Computed values

- Mo(PhMe) adsorbed on Mo(110): r²SCAN+rVV10//rev-vdW-DF2 (remark: the same calculation in rev-vdW-DF2 missed its lab check) formation energy relative to Mo(s), CH₄(g) and H₂(g) 6.18 eV
- intermetallic AuCd₃ (space group No. 185), r2SCAN structure: HSE06 + Boltzmann transport with a constant mean free path (remark: not checked against measurements) transverse orbital magnetoresistance ratio averaged over three axes for field times mean free path of 100 T nm 9.2 %, transverse orbital magnetoresistance ratio averaged over three axes for field times mean free path of 1000 T nm 120 %, orbital LMR at B × MFP = 100 T nm (mean of three axes) 4.7 %, orbital LMR at B × MFP = 1000 T nm (mean of three axes) 44 %
- gas-phase reaction Pt(nacnac)2 → Pt(nacnac) + nacnac, nacnac: N,N'-dimethyl-2,4-pentanediiminato: PBE0-D3(BJ) (remark: not checked against measurements) BDE_298 400.5 kJ/mol, reaction entropy at 298 K and 1 bar 279 J/(mol K)
- reaction of H₃O⁺(aq) with the SnO₂ model cluster Sn(OH)₃-OSn(OH)₃ that hydrolyzes the Sn–O bond, no further explicit waters, etchant at 1 mol/L, hydrolysis: r²SCAN-D4/SMD//B3LYP-D4 (remark: this method missed its lab check; includes the metal's uptake of water; the metal may hold too few waters; with so few waters the separated reactants lie too high, so the etchant seems too reactive; forms with a further bridge, which can be much lower, were left out) relative Gibbs energy of the pre-reactive complex (25 °C, separated reactants as zero) -63.0 kJ/mol, Gibbs energy of the transition state relative to the separated reactants (Sn-O breaks and H transfer, 25 °C) -15.3 kJ/mol, Gibbs free energy change from the separated reactants to the product complex at 25 °C -20.9 kJ/mol